When the reaction 5 Ni(CH2CHCH2)Cp(g) + 13 Al(C2H5)3(g) → Ni5Al3(s) + 5 Al(C2H5)2Cp(g) + 5 Al(CH2CHCH2)(C2H5)2(g) + 19 C2H4(g) + 19/2 H2(g) is calculated with RPBE//rev-vdW-DF2 (remark: this method missed its lab check, putting depositions too far uphill), the E_elec(products) − E_elec(reactants) is 7.53 eV, the ΔG_rxn (200 °C, each gas at 1 bar) is -7.20 eV, the ΔG_rxn (300 °C, each gas at 1 bar) is -9.78 eV and the ΔG_rxn (400 °C, each gas at 1 bar) is -12.32 eV.